Computed values

formula, case, method, remark, result
amorphous HfO2 with 6.7 OH per nm², "reaction [C6H6N]* + MoCl5 → Cl* + [C6H6N]MoCl4 at a full inhibitor layer of aniline (bound by aniline + OH* → C6H6N* + H2O; 4.2 per nm²), 1.19 nm² cell, gas at 10 Pa", transition-state theory on r²SCAN+rVV10, "not checked against measurements; from a constrained structure, not a true saddle; one patch of a glass that a learned potential made; the adsorbed precursor is ionized, so this holds only at about one per cell; the separated products may be too high; with estimated vibrations", "base-10 logarithm of the per-site net rate in s⁻¹ at 250 °C, assuming no competing reactions -2.9; base-10 logarithm of the per-site net rate in s⁻¹ at 400 °C, assuming no competing reactions -2.6; base-10 logarithm of the per-site net rate in s⁻¹ at 550 °C, assuming no competing reactions -2.5"
"H/O/TiN(111) with a full O layer on the next-layer N sites and an H:O ratio of 1:3, H sitting on O", "reaction O-H* + AlMe3 → O-AlMe2* + CH4 (AlMe3 = trimethylaluminium), 0.93 nm² periodic slab, gas held at 10 Pa", transition-state theory on rev-vdW-DF2//r²SCAN+rVV10, this method missed its lab check on sticking probabilities, "base-10 logarithm of the per-site net rate in s⁻¹ at 150 °C, assuming no competing reactions 4.5; base-10 logarithm of the per-site net rate in s⁻¹ at 250 °C, assuming no competing reactions 4.4; base-10 logarithm of the per-site net rate in s⁻¹ at 350 °C, assuming no competing reactions 4.4; base-10 logarithm of the per-site net rate in s⁻¹ at 450 °C, assuming no competing reactions 4.4"
amorphous Al2O3 with 7.2 OH per nm², "reaction O-H* + Ru(chd)(CO)3 → O-Ru(CO)3(chd·H)* (Ru(chd)(CO)3 = tricarbonyl(1,3-cyclohexadiene)ruthenium), 1.11 nm² cell, gas at 10 Pa", transition-state theory on rev-vdW-DF2//r²SCAN+rVV10, "this method missed its lab check on sticking probabilities; a lower path may exist; one patch of a glass that a learned potential made; the product can fall back, so it assumes a further step that takes 1 s; the slab has a lower form; with estimated vibrations", "base-10 logarithm of the per-site net rate in s⁻¹ at 150 °C, assuming no competing reactions -18.1; base-10 logarithm of the per-site net rate in s⁻¹ at 250 °C, assuming no competing reactions -17.4; base-10 logarithm of the per-site net rate in s⁻¹ at 350 °C, assuming no competing reactions -16.8; base-10 logarithm of the per-site net rate in s⁻¹ at 450 °C, assuming no competing reactions -16.4"
W(110) (clean surface), "reaction Mo(CO)6 → Mo(CO)5* + CO* at a full inhibitor layer of butanal (bound by butanal → C4H7O* + ½ H2; 4.0 per nm²), 1.48 nm² periodic slab, gas held at 10 Pa", transition-state theory on r²SCAN+rVV10, "not checked against measurements; from a constrained structure, not a true saddle; the inhibitors move aside, over an unknown barrier; the product can fall back, so it assumes a further step that takes 1 s; with estimated vibrations", "base-10 logarithm of the per-site net rate in s⁻¹ at 150 °C, assuming no competing reactions -10.8; base-10 logarithm of the per-site net rate in s⁻¹ at 250 °C, assuming no competing reactions -9.3; base-10 logarithm of the per-site net rate in s⁻¹ at 350 °C, assuming no competing reactions -9.6"
a-SiO2 (4.1 OH/nm²), "reaction O-H* + Ru(EtCp)(NC4H4) → O-Ru(EtCp)* + pyrrole (Ru(EtCp)(NC4H4) = (ethylcyclopentadienyl)(pyrrolyl)ruthenium) at a full inhibitor layer of acetic acid (bound by AcOH + OH* → C2H3O2* + H2O; 3.4 per nm²), less one molecule per cell,, 1.45 nm² periodic slab, gas held at 10 Pa", transition-state theory on rev-vdW-DF2//r²SCAN+rVV10, not checked against measurements; one patch of a glass that a learned potential made; the slab has a lower form; with estimated vibrations, "base-10 logarithm of the per-site net rate in s⁻¹ at 150 °C, assuming no competing reactions -7.0; base-10 logarithm of the per-site net rate in s⁻¹ at 250 °C, assuming no competing reactions -6.1; base-10 logarithm of the per-site net rate in s⁻¹ at 350 °C, assuming no competing reactions -5.4"
Ru(0001) (clean surface), "reaction Ru(EtCp)2 → C14H17Ru* + H* (by C-H scission; Ru(EtCp)2 = bis(ethylcyclopentadienyl)ruthenium) at a full inhibitor layer of butanethiol (bound by BuSH → C4H9S* + ½ H2; 5.7 per nm²), 1.57 nm² periodic slab, gas held at 10 Pa", transition-state theory on rev-vdW-DF2//r²SCAN+rVV10, "not checked against measurements; a structure isn't fully relaxed; from a constrained structure, not a true saddle; the final products' energy is unknown; with estimated vibrations", "base-10 logarithm of the per-site net rate in s⁻¹ at 150 °C, assuming no competing reactions -57.3; base-10 logarithm of the per-site net rate in s⁻¹ at 250 °C, assuming no competing reactions -46.7; base-10 logarithm of the per-site net rate in s⁻¹ at 350 °C, assuming no competing reactions -39.4"
bare Cu(111), "reaction ethanedithiol → C2H5S2* + H* (by S-H scission; ethanedithiol = 1,2-ethanedithiol), 0.88 nm² cell, gas at 10 Pa", transition-state theory on rev-vdW-DF2//r²SCAN+rVV10, this method missed its lab check on sticking probabilities; assumes that the H is carried off, "base-10 logarithm of the per-site net rate in s⁻¹ at 150 °C, assuming no competing reactions 4.4; base-10 logarithm of the per-site net rate in s⁻¹ at 250 °C, assuming no competing reactions 4.4; base-10 logarithm of the per-site net rate in s⁻¹ at 350 °C, assuming no competing reactions 4.2; base-10 logarithm of the per-site net rate in s⁻¹ at 450 °C, assuming no competing reactions 4.0"
amorphous Si3N4 with 4.3 NH2 and 4.3 NH per 100 Å² of surface, "reaction RuCpEt(CO)2 → Ru(C5H5)Et(CO)* + CO (RuCpEt(CO)2 = dicarbonyl(cyclopentadienyl)(ethyl)ruthenium) at a full inhibitor layer of acetylacetone (enol) (bound by Hacac + NH2* → C5H7O2* + NH3; 3.4 per nm²), 1.16 nm² periodic slab, gas held at 10 Pa", transition-state theory on rev-vdW-DF2//r²SCAN+rVV10, "not checked against measurements; a structure isn't fully relaxed; from a constrained structure, not a true saddle; its edge-sharing tetrahedra may be unusually reactive; one patch of a glass that a learned potential made; the final products' energy is unknown; the slab has a lower form; with estimated vibrations", "base-10 logarithm of the per-site net rate in s⁻¹ at 150 °C, assuming no competing reactions -86.0; base-10 logarithm of the per-site net rate in s⁻¹ at 250 °C, assuming no competing reactions -69.7; base-10 logarithm of the per-site net rate in s⁻¹ at 350 °C, assuming no competing reactions -58.6"